DFT results

LAK on r2SCAN geometries run on a-InGaZnO₄ (cooling rate 3 K/ps), In atom (bonded to 6 O; 2.97 Å from the defect) at interstitial H (charge +1; as a hydroxyl; nearest metals Zn at 2.4 Å, Zn at 2.4 Å, In at 2.5 Å, Ga at 2.6 Å and Ga at 2.9 Å) (remark: such values missed their lab check, which had only other elements; a learned potential made the glass; includes a lasting rearrangement of the glass) finished: QCC C_Q for In-115 = -133 MHz